Computed values

Calculations on BaCN2 (space group R-3m, #166) with r²SCAN yield an average Ba Bader charge of 1.61 e, an average C Bader charge of 1.66 e and an average N Bader charge of -1.64 e.
Calculations on CaMgPt2Ga4 (space group Amm2, #38) with r²SCAN yield a ρ × λ (worst axis) of 18.3 ×10⁻¹⁶ Ω m².
Calculations on PdGe13Si17P (space group P1) with r²SCAN yield a partial DOS of Pd 4d states at EF per eV and Pd atom of 0.54, a partial DOS of Ge 4s states at EF per eV and Ge atom of 0.023, a partial DOS of Ge 4p states at EF per eV and Ge atom of 0.10, a partial DOS of Si 3p states at EF per eV and Si atom of 0.094 and a partial DOS of P 3p states at EF per eV and P atom of 0.15.
Calculations on CaZnOS (space group Cmc2_1, #36) with r²SCAN yield a theoretical Eg (direct) of 3.25 eV. In the lab, CaZnOS (hexagonal, P63mc) shows a band gap of 3.7 eV.